At the r2SCAN on HSE06 geometries level, the F–C complex (F<sub>i</sub>–C<sub>i</sub>) in diamond cubic silicon (charge 0, spin 1/2, about Cs symmetry, nucleus: Si with 1 C at 1.85 Å and 3 Si at 2.34 to 2.46 Å, 1.85 Å from the atom with the most spin) (remark: sensitive to the k-mesh) shows a Voronoi atomic spin population ρ of 0.004 electrons.